Simulation summary

## LiMoO3 (R3c)
DFT (r2SCAN) results
volumetric mass density: 4.90 g/cm3
energy relative to the most stable decomposition products: 68 meV atom⁻¹
atomisation energy per atom: 5.34 eV atom⁻¹
density of states at the Fermi level: 0.29 per eV per atom

## ZrTiTe4 (P-3m1)
r2SCAN+rVV10 results
volumetric mass density: 6.20 g/cm3
energy relative to the most stable decomposition products: 11 meV atom⁻¹
atomisation energy per atom: 4.42 eV atom⁻¹
density of states at the Fermi level: 0.34 per eV per atom